First-principles data

DFT (r2SCAN) run on tetragonal intermetallic ZrIn2 (I41/amd) finished: Zr 4d partial density of states at the Fermi level per eV per Zr atom = 0.62, In 5s partial density of states at the Fermi level per eV per In atom = 0.032, In 5p partial density of states at the Fermi level per eV per In atom = 0.11
DFT (r2SCAN) run on orthorhombic intermetallic Ca6PdPt2 (Immm) finished: Ca 3d partial density of states at the Fermi level per eV per Ca atom = 0.19, Pd 4d partial density of states at the Fermi level per eV per Pd atom = 0.028, Pt 5d partial density of states at the Fermi level per eV per Pt atom = 0.039
DFT (r2SCAN) run on Hf2ZrCu4Si4 (Immm) finished: Hf 5d partial density of states at the Fermi level per eV per Hf atom = 0.95, Zr 4d partial density of states at the Fermi level per eV per Zr atom = 1.05, Cu 3d partial density of states at the Fermi level per eV per Cu atom = 0.096, Si 3p partial density of states at the Fermi level per eV per Si atom = 0.13
r2SCAN+rVV10 run on orthorhombic intermetallic LaY4Bi5 (Immm) finished: La 5d partial density of states at the Fermi level per eV per La atom = 0.15, La 4f partial density of states at the Fermi level per eV per La atom = 0.032, Y 4d partial density of states at the Fermi level per eV per Y atom = 0.13, Bi 6s partial density of states at the Fermi level per eV per Bi atom = 0.00, Bi 6p partial density of states at the Fermi level per eV per Bi atom = 0.079
DFT (r2SCAN) run on tetragonal intermetallic FePd6Sn (P4/mmm) finished: Fe 3d partial density of states at the Fermi level per eV per Fe atom = 0.37, Pd 4d partial density of states at the Fermi level per eV per Pd atom = 0.53, Sn 5s partial density of states at the Fermi level per eV per Sn atom = 0.061, Sn 5p partial density of states at the Fermi level per eV per Sn atom = 0.23
DFT (r2SCAN) run on Pd12AuSn3 (P4/mmm) finished: Pd 4d partial density of states at the Fermi level per eV per Pd atom = 0.71, Au 5d partial density of states at the Fermi level per eV per Au atom = 0.42, Sn 5s partial density of states at the Fermi level per eV per Sn atom = 0.13, Sn 5p partial density of states at the Fermi level per eV per Sn atom = 0.29
DFT (r2SCAN) run on hexagonal hafnium copper antimonide Hf5CuSb3 (P63/mcm) finished: Hf 5d partial density of states at the Fermi level per eV per Hf atom = 0.60, Cu 3d partial density of states at the Fermi level per eV per Cu atom = 0.12, Sb 5s partial density of states at the Fermi level per eV per Sb atom = 0.010, Sb 5p partial density of states at the Fermi level per eV per Sb atom = 0.067
DFT (r2SCAN) run on tetragonal magnesium gold germanide Mg4AuGe (P4/mmm) finished: Au 5d partial density of states at the Fermi level per eV per Au atom = 0.017, Ge 4s partial density of states at the Fermi level per eV per Ge atom = 0.036, Ge 4p partial density of states at the Fermi level per eV per Ge atom = 0.48
DFT (r2SCAN) run on La3Fe2Si4 (C2/m) finished: La 5d partial density of states at the Fermi level per eV per La atom = 0.53, La 4f partial density of states at the Fermi level per eV per La atom = 0.065, Fe 3d partial density of states at the Fermi level per eV per Fe atom = 0.53, Si 3p partial density of states at the Fermi level per eV per Si atom = 0.16
DFT (r2SCAN) run on Hf4Ga3 (P6/mmm) finished: Hf 5d partial density of states at the Fermi level per eV per Hf atom = 0.38, Ga 4s partial density of states at the Fermi level per eV per Ga atom = 0.009, Ga 4p partial density of states at the Fermi level per eV per Ga atom = 0.077
DFT (r2SCAN) run on MoCo2Zn (Fm-3m) finished: Mo 4d partial density of states at the Fermi level per eV per Mo atom = 0.43, Co 3d partial density of states at the Fermi level per eV per Co atom = 0.24, Zn 3d partial density of states at the Fermi level per eV per Zn atom = 0.010
DFT (r2SCAN) run on triclinic intermetallic Mg4In7Sn (P-1) finished: In 5s partial density of states at the Fermi level per eV per In atom = 0.13, In 5p partial density of states at the Fermi level per eV per In atom = 0.34, Sn 5s partial density of states at the Fermi level per eV per Sn atom = 0.11, Sn 5p partial density of states at the Fermi level per eV per Sn atom = 0.39